Computed values

With PBEsol + Landauer transport, we obtain for the Si-terminated fluorite CoSi2(111) / about 10 Å of melt-quenched TaN / Si-terminated fluorite CoSi2(111) junction (E<sub>min</sub> of 3 small samples, layers bottom to top, close-packed rows parallel, leads mutually aligned) (remark: the same calculation in r2SCAN missed its lab check on sharp joins of pure metals; a learned potential made the glass) a specific resistance (resistance × area) of 4.31 fΩ m², a ⟨R⟩, average electron reflection probability of 78.2 % and a ballistic Landauer conductance per unit area of 0.1814 ×10¹⁵ S/m².
Calculations on the β-Sn (321) twin GB with DFT (r2SCAN) (remark: not checked against measurements; r2SCAN puts another bulk phase lower; the work of separation may be too high; the cut leaves faces that lie above the crystal's plain ones; the boundary is a wide layer) yield a work of separation of 0.86 J/m^2.
Calculations on gaseous Ru(cymene)(chd) (chd: 1,3-cyclohexadiene, cymene: p-cymene) with PBE0-D3(BJ) yield a d<sub>min</sub>(Ru-C), centre to ligand of 2.117 Å, a maximum Ru-C bond length (center to ligand) of 2.225 Å, a q<sub>IAO</sub>(Ru) of the central atom of 0.58 e and a Bader charge on the central Ru of 0.61 e.
Calculations on the band of the torsion of OH bonded to Si (mixed with the bend of OH bonded to two Hf; one mode per cell) at the reacting site after the step Hf-O-H* + HfCl4 → Hf-O-HfCl3* + HCl (earlier: HfCl4 binds at O-H and loses Cl as HCl, then H2O replaces the grafted group's Cl with OH, releasing HCl (three times)) on low-cristobalite SiO<sub>2</sub>(101) (single-silanol coverage: 4.9 nm⁻²) (lateral cell size 1.6 nm²) with r2SCAN+rVV10 (remark: such values missed their lab check in r2SCAN+rVV10; the product may have lower forms; less sure, as it couples to atoms that were held) yield a ν̃_harm of 501 cm^-1.
With r2SCAN with a full core hole, we obtain for an O atom (neighbours Zn at 1.96 Å (which has 4 O), Ga at 1.98 Å (6 O), In at 2.19 Å (5 O), Zn at 2.28 Å (5 O)) in non-crystalline In–Ga–Zn oxide with [In]:[Ga]:[Zn] = 1:3:2 (sample 1, generated by quenching, no defect introduced, smeared by 1 eV, energy axis anchored to the peak position measured for ZnO) (remark: not checked against measurements; a learned potential made the glass) a cross section at the 1st of 3 maxima in the O K-edge NEXAFS spectrum of 1.22 Mb, a σ<sub>peak</sub> (O K-edge, 2nd of 3 peaks) of 0.75 Mb and a peak absorption cross section σ<sub>peak</sub> at the oxygen K edge (3rd peak out of 3) of 0.71 Mb.
Calculations on the point defect Cu<sub>Si</sub> in 4H-silicon carbide (4H polytype, charge +1, spin 1, on the hexagonal site of Si, about C1 symmetry, nucleus: C with 4 Si at 1.88 to 1.89 Å, 2.98 Å from the atom with the most spin) with PBEsol on HSE06 geometries yield an isotropic ¹³C hyperfine coupling constant of 4.37 MHz, an anisotropic ¹³C HFC A<sub>aniso</sub> (A∥ = A<sub>iso</sub> + 2A_aniso) of 2.30 MHz and a net spin within the atom's Voronoi cell of 0.042 electrons.
Calculations on W on Si's site in Mo3Si [Pm-3n] with LAK + defect scattering theory (remark: not checked against measurements) yield a residual resistivity increase per at.% of defects, dilute limit of 18.6 μΩ cm per at.%.
Calculations on the 12 O atoms (those within 4 Å of the defect) at an O vacancy holding one H (charge -1; as H on metal; the missing O was bonded to 1 In, 1 Ga and 1 Zn; nearest metals In at 2.0 Å, Zn at 2.0 Å, Ga at 2.0 Å, Ga at 3.0 Å and Zn at 3.7 Å) in a-InGaZnO<sub>4</sub> at a low density of 4.75 g/cm³ with DFT (r2SCAN) (remark: not checked against measurements; a learned potential made the glass; it may ionize in a larger cell; metals trap two of the electrons, and in HSE06 such forms are almost never as stable as charge +1; without the cell's charged background, about 0.2 eV higher per unit of positive charge) yield an average initial-state O 1s BE shift vs. the same atoms in the defect-free cell of -0.19 eV.
Calculations on an isolated system of one neutral molybdenum atom and one neutral xenon atom (lowest-energy state found, classical scattering from the repulsive branch, Mo incident on Xe at rest, as a function of laboratory energy) with scalar-relativistic r2SCAN (remark: not checked against measurements) yield a S<sub>n</sub> at 173 eV of 488 eV Å², a S<sub>n</sub> at 519 eV of 915 eV Å², a S<sub>n</sub> at 1731 eV of 1650 eV Å² and a S<sub>n</sub> at 5192 eV of 2670 eV Å².
Calculations on CF<sub>2</sub>CF<sub>2</sub>CFO⁻ formation by electron attachment to gas-phase C<sub>2</sub>F<sub>5</sub>COF with loss of a neutral fluorine atom (parent molecule: pentafluoropropionyl fluoride) with PBE0-D3(BJ)//ωB97X-D3(BJ) (remark: not checked against measurements) yield a thermochemical threshold at 0 K of 3.10 eV.
Calculations on a shorted capacitor of wurtzite Al0.67Sc0.33N (0001) between Mo(110) electrodes (10 cation planes thick, ordered alloy with zigzag chains of the rarer cation, bcc Mo strained to fit the film, abrupt single-domain model, at the interface that the polarization points away from) with r2SCAN+rVV10 (remark: not checked against measurements) yield an areal density of N(film)–Mo(electrode) contacts of 19.3 per nm², a closest N(film)···Mo(electrode) contact of 2.07 Å, an average length of interfacial contacts between N atoms of the film and Mo atoms of the electrode of 2.33 Å, an areal density of Al(film)–Mo(electrode) contacts of 13.3 per nm², a closest Al(film)···Mo(electrode) contact of 2.66 Å and an average length of interfacial contacts between Al atoms of the film and Mo atoms of the electrode of 2.92 Å.
With hybrid DFT (HSE06), we obtain for substitutional F on the O site in amorphous Ga-Zn-O (Ga:Zn = 5:1) (relative to half a molecule each of F<sub>2</sub> and O<sub>2</sub>, electron chemical potential at the CBM, O site originally bonded to Ga at 1.85, 1.86 and 1.96 Å) (remark: a learned potential made the glass; not checked against measurements; one site in one model; may include the glass's own relaxation) an E<sub>f</sub> (q = +1) of 0.23 eV and an E<sub>f</sub> (q = -1) of 0.56 eV.